Simulation summary

1. HfMo3C2N2 (P3m1): MACE-MPA-0 (machine-learned potential) elastic stiffness constant C$_{44}$ 101.5 GPa, Poisson's ratio from the Hill-averaged bulk and shear moduli 0.328, longitudinal wave velocity of the polycrystalline aggregate 6.688 km s⁻¹, v$_{t}$ (polycrystal) 3.384 km s⁻¹, Debye temperature Θ$_{D}$ from the average sound velocity 511.0 K
2. CdHg$_{4}$SSe$_{4}$ (I$\bar{4}$m2): DFT (PBEsol) elastic stiffness constant C$_{44}$ 22.01 GPa, Poisson's ratio from the Hill-averaged bulk and shear moduli 0.373, longitudinal wave velocity of the polycrystalline aggregate 3.116 km s⁻¹, v$_{t}$ (polycrystal) 1.400 km s⁻¹, Debye temperature Θ$_{D}$ from the average sound velocity 154.9 K
3. AgBSiO$_{4}$ (I$\bar{4}$): MACE-MPA-0 (machine-learned potential) elastic stiffness constant C$_{44}$ 42.09 GPa, Poisson's ratio from the Hill-averaged bulk and shear moduli 0.322, longitudinal wave velocity of the polycrystalline aggregate 6.558 km s⁻¹, v$_{t}$ (polycrystal) 3.360 km s⁻¹, Debye temperature Θ$_{D}$ from the average sound velocity 494.7 K
4. Hf-Ti-W-Zn compound HfTi$_{5}$W$_{2}$Zn$_{4}$ (I4/mmm): PET-OMat-S (machine-learned potential) elastic stiffness constant C$_{44}$ 61.59 GPa, Poisson's ratio from the Hill-averaged bulk and shear moduli 0.322, longitudinal wave velocity of the polycrystalline aggregate 4.645 km s⁻¹, v$_{t}$ (polycrystal) 2.381 km s⁻¹, Debye temperature Θ$_{D}$ from the average sound velocity 313.0 K
5. Sr-Ag-Al compound SrAgAl$_{6}$ (P4/mmm): PET-OMat-S (machine-learned potential) elastic stiffness constant C$_{44}$ 26.30 GPa, Poisson's ratio from the Hill-averaged bulk and shear moduli 0.310, longitudinal wave velocity of the polycrystalline aggregate 5.115 km s⁻¹, v$_{t}$ (polycrystal) 2.684 km s⁻¹, Debye temperature Θ$_{D}$ from the average sound velocity 323.9 K
6. BaSr2NiSi2O8 (P-3m1): MACE-MPA-0 (machine-learned potential) elastic stiffness constant C$_{44}$ 47.81 GPa, Poisson's ratio from the Hill-averaged bulk and shear moduli 0.278, longitudinal wave velocity of the polycrystalline aggregate 6.018 km s⁻¹, v$_{t}$ (polycrystal) 3.336 km s⁻¹, Debye temperature Θ$_{D}$ from the average sound velocity 464.7 K
7. Ti-Ta-Al compound TiTa$_{2}$Al$_{4}$ (I4/mmm): hybrid DFT (HSE06) elastic stiffness constant C$_{44}$ 94.22 GPa, Poisson's ratio from the Hill-averaged bulk and shear moduli 0.225, longitudinal wave velocity of the polycrystalline aggregate 6.074 km s⁻¹, v$_{t}$ (polycrystal) 3.617 km s⁻¹, Debye temperature Θ$_{D}$ from the average sound velocity 464.2 K
8. Cu$_{2}$ZnBr$_{4}$ (copper zinc bromide) (P$\bar{4}$2m): PET-OMAD-S (machine-learned potential) elastic stiffness constant C$_{44}$ 18.58 GPa, Poisson's ratio from the Hill-averaged bulk and shear moduli 0.314, longitudinal wave velocity of the polycrystalline aggregate 2.947 km s⁻¹, v$_{t}$ (polycrystal) 1.536 km s⁻¹, Debye temperature Θ$_{D}$ from the average sound velocity 176.6 K
9. In$_{4}$AlP$_{4}$Sb (R3m): DFT (PBEsol) elastic stiffness constant C$_{44}$ 24.33 GPa, Poisson's ratio from the Hill-averaged bulk and shear moduli 0.306, H$_{V}$ (empirical estimate) 4.151 GPa, longitudinal wave velocity of the polycrystalline aggregate 4.590 km s⁻¹, v$_{t}$ (polycrystal) 2.425 km s⁻¹, Debye temperature Θ$_{D}$ from the average sound velocity 272.4 K
10. Co-Ag-Ni compound Co$_{3}$Ag$_{2}$Ni$_{3}$ (P3m1): EAM (force field) elastic stiffness constant C$_{44}$ 37.00 GPa, Poisson's ratio from the Hill-averaged bulk and shear moduli 0.350, longitudinal wave velocity of the polycrystalline aggregate 4.539 km s⁻¹, v$_{t}$ (polycrystal) 2.179 km s⁻¹, Debye temperature Θ$_{D}$ from the average sound velocity 311.9 K
11. KPd$_{2}$P$_{2}$ (potassium palladium phosphide) (I4/mmm): PET-MAD-S 1.6 (machine-learned potential) elastic stiffness constant C$_{44}$ 13.09 GPa, Poisson's ratio from the Hill-averaged bulk and shear moduli 0.241, longitudinal wave velocity of the polycrystalline aggregate 3.421 km s⁻¹, v$_{t}$ (polycrystal) 1.998 km s⁻¹, Debye temperature Θ$_{D}$ from the average sound velocity 238.2 K
12. Ca2Sn2GeP (P4mm): PET-MAD-S 1.6 (machine-learned potential) elastic stiffness constant C$_{44}$ 20.29 GPa, Poisson's ratio from the Hill-averaged bulk and shear moduli 0.295, longitudinal wave velocity of the polycrystalline aggregate 3.981 km s⁻¹, v$_{t}$ (polycrystal) 2.148 km s⁻¹, Debye temperature Θ$_{D}$ from the average sound velocity 238.7 K
13. V-In compound V$_{4}$In$_{3}$ (P6/mmm): MACE-MPA-0 (machine-learned potential) (remark: not the ground state) elastic stiffness constant C$_{44}$ 25.67 GPa, Poisson's ratio from the Hill-averaged bulk and shear moduli 0.346, longitudinal wave velocity of the polycrystalline aggregate 4.219 km s⁻¹, v$_{t}$ (polycrystal) 2.045 km s⁻¹, Debye temperature Θ$_{D}$ from the average sound velocity 259.1 K
14. Mg-Ir-Ru-In compound Mg$_{3}$Ir$_{2}$RuIn$_{3}$ (P$\bar{6}$2m): SevenNet-l3i5 (machine-learned potential) elastic stiffness constant C$_{44}$ 28.76 GPa, Poisson's ratio from the Hill-averaged bulk and shear moduli 0.364, longitudinal wave velocity of the polycrystalline aggregate 4.099 km s⁻¹, v$_{t}$ (polycrystal) 1.897 km s⁻¹, Debye temperature Θ$_{D}$ from the average sound velocity 243.8 K
15. Mo-Cr compound Mo$_{3}$Cr$_{5}$ (P4/mmm): DFT (PBEsol) elastic stiffness constant C$_{44}$ 90.14 GPa, Poisson's ratio from the Hill-averaged bulk and shear moduli 0.321, longitudinal wave velocity of the polycrystalline aggregate 6.915 km s⁻¹, v$_{t}$ (polycrystal) 3.553 km s⁻¹, Debye temperature Θ$_{D}$ from the average sound velocity 506.6 K
16. ScSbSe (I4/mmm): hybrid DFT (HSE06) elastic stiffness constant C$_{44}$ 25.55 GPa, Poisson's ratio from the Hill-averaged bulk and shear moduli 0.304, longitudinal wave velocity of the polycrystalline aggregate 4.568 km s⁻¹, v$_{t}$ (polycrystal) 2.425 km s⁻¹, Debye temperature Θ$_{D}$ from the average sound velocity 284.3 K